Compound  Case  Functional  Remark  log10 k_f(200 °C) in s⁻¹  log10 k_f(300 °C) in s⁻¹  log10 k_f(400 °C) in s⁻¹  log10 of the reverse rate coefficient in s⁻¹ per surface site at 300 °C, for unit coverages of the reacting species
acetylacetonate release SiH2OC(CH3)(CHC(CH3)(O))* → acac* + SiH2* on mixed Co/Si-terminated CoSi2(110)  acac: acetylacetonate  harmonic transition-state theory on r2SCAN+rVV10//rev-vdW-DF2  the same calculation in rev-vdW-DF2 missed its lab check on barriers  1.8  3.9  5.4  6.2